Simulation summary

formula	symmetry	case	observed	theory	result
wurtzite magnesium telluride	No. 186	(10$\bar{1}$0) surface, film thickness 11.9 Å	-	r2SCAN+D4	ionization energy 6.06 eV
cadmium sulfide	No. 194	(11$\bar{2}$0) surface, film thickness 7.6 Å	bulk CdS (phase not stated): band gap = 2.4 eV (direct, bulk)	GGA-PBE	calculated E$_{gap}$ 1.54 eV
SnGe2Si9	Cm	-	-	GFN1-xTB (tight binding)	shear modulus (VRH average) 41.66 GPa; VRH Young's modulus 106.8 GPa; ω$_{max}$(Γ) of the simulation cell 452.0 1/cm; formation energy referenced to the R3m phases of GeSi$_3$ and SnSi$_3$ -52.35 meV per atom; ν$_{VRH}$ 0.282; empirical Vickers hardness estimate 6.290 GPa
NbTi	No. 65	(100) surface, film thickness 9.7 Å	-	GGA-PBEsol	workfunction 3.54 eV